Calculated properties

formula & case & functional & remark & Hirshfeld partial charge on the central silicon atom [e] & lowest F Hirshfeld atomic charge [e] & most positive F net atomic charge by Hirshfeld partitioning [e] & Hirshfeld fragment charge, hmds [e] & Hirshfeld spin population of the central Si & minimum Hirshfeld spin population on any F atom \\
\hline
gaseous SiF3(hmds)⁻ & doublet, anion of: (bis(trimethylsilyl)amino)trifluorosilane & ωB97X-D3(BJ) & the ion is at best metastable & 0.28 & -0.29 & -0.23 & -0.47 & 0.65 & 0.02 \\